Computed values

| compound | symmetry | system | method | remark | result | lab value |
|---|---|---|---|---|---|---|
| O6 Pb1 Sr1 Zr2 | Amm2 | - | DFT-r2SCAN | doubtful: it includes the strain energy of another functional's geometry | formation energy -3.19 eV/atom | - |
| Al1 Ga1 N2 | Cm | biaxially strained by +1.2% in the (001) plane | DFT-PBE | - | longest distance from N to its first shell of neighbours 1.991 Å; strain normal to the (001) plane -0.828 % | - |
| Ta2NbCN2 | P3m1 | - | PET-OMAD-S (machine-learned potential) | - | shear modulus (Hill average) 177.6 GPa; Young's modulus (Hill average) 443.9 GPa; elastic constant C11 510.5 GPa; elastic constant C12 165.4 GPa; elastic constant C13 163.6 GPa; elastic constant C33 673.1 GPa | - |
| Ag1 F12 Li3 V2 | P1 | - | PBE+U | - | largest spin moment on one atom 0.990 μB | - |
| Fe1 Ni1 Pd1 Pt1 | Pmmm | - | MACE-MPA-0 (machine-learned potential) | without LO-TO splitting | highest zone-center phonon frequency 214 cm-1 | - |
| Cd1 Cl4 Hg1 | C2/m | - | PBE+D3(BJ) | - | bulk modulus 21 GPa | - |
| Mo1 S4 Sn1 | P3m1 | - | AM05 | - | density of states within about 0.2 eV of the Fermi level 0.225 states/eV per atom | - |
| Rh1 Ru1 | R-3m | - | WC | - | density of states within about 0.2 eV of the Fermi level 0.987 states/eV per atom; mean Fermi velocity 6.371 10⁵ m/s | - |
| As2 C1 Ca3 Zr1 | P-6m2 | - | MACE-MPA-0 (machine-learned potential) | - | elastic constant C11 45.82 GPa; elastic constant C12 69.17 GPa; elastic constant C13 45.73 GPa; elastic constant C33 59.65 GPa; elastic constant C44 22.56 GPa | - |
| C2 Cr1 Ta1 | R-3m | spin-paired calculation | DFT-r2SCAN | - | energy relative to the ferromagnetic start 688.2 meV per Cr atom | - |
| nickel (Ni) | - | - | optB88-vdW | - | density of states within about 0.2 eV of the Fermi level 1.703 states/eV per atom; mean Fermi velocity 2.787 10⁵ m/s; spin polarisation near the Fermi level -79.64 %; largest spin moment on one atom 0.592 μB | ordered moment = 0.6 μB (fcc, for Ni, 0 K, neutron diffraction) |
| Cu1 Hf2 Ni1 | Amm2 | biaxially strained by +0.8% in the (010) plane | DFT-PBE | - | mean Fermi velocity 2.137 10⁵ m/s | - |
| Co3 Mn1 O6 | Cmmm | - | PBE+U | - | formation energy -1.40 eV/atom | - |
| delafossite LaCuO2 | - | - | DFT-PBEsol | - | lowest optical phonon at the zone centre (negative if imaginary) 113.2 cm⁻¹ | - |
| In1 Li1 Mo1 O4 | Cm | - | DFT-PBEsol | - | formation energy -1.79 eV/atom | - |
| Al1 Ga1 Sb2 | R3m | biaxially strained by +1.5% in the (0001) plane | PET-MAD-S 1.6 (machine-learned potential) | - | energy relative to the unstrained cell 4.320 meV/atom; mean in-plane stress, positive in tension 1.553 GPa | - |
| Ba2 F3 N3 Zr2 | P4mm | biaxially strained by -0.5% in the (001) plane | DFT-PBE | - | volume 17.5 Å³/atom | - |
| Mo1 S2 Te2 W1 | P-6m2 | - | rVV10 | - | volume 22.3 Å³/atom | - |
| alpha-molybdenum disilicide | I4/mmm | - | PET-OMat-S (machine-learned potential) | - | lowest optical phonon at the zone centre (negative if imaginary) 268.2 cm⁻¹ | - |
| Hf2 O8 Si1 Ti1 | I-4m2 | - | B3LYP | - | calculated smallest direct gap 5.726 eV | - |
| As3 Bi2 Br3 Ga2 | - | nanosheet, fixed Bi2In2As3Br3 cell | DFT (LDA) | doubtful | ionization energy 5.74 eV | - |
| N11 Na3 V6 | P4bm | - | DFT-r2SCAN | - | volume 13.9 Å³/atom | - |
| As1 Au2 O8 P1 | C2 | - | HSE06@PBE | - | calculated smallest direct gap 3.533 eV | - |
| Co8 Ir1 Ta2 Ti1 | Cm | - | DFT-PBE | - | shortest distance from Ta to its first shell of neighbours 2.551 Å; longest distance from Ta to its first shell of neighbours 2.656 Å | - |